ordered Zn2Sn0.5Si0.5O4 in I-4; r²SCAN+D3(BJ)-ATM; calculated minimum direct energy gap: 2.431 eV
HgMoO4 in C2/c, +2.4% [100] uniaxial strain; HSE06; calculated minimum direct energy gap: 3.638 eV
Cs3RbCu2P2 in Pm, -2.4% biaxial strain in the (100) plane; HSE06; calculated minimum direct energy gap: 1.689 eV
Au2MgSiS4 in Pmn21; DD-PBE0+SOC; calculated minimum direct energy gap: 2.851 eV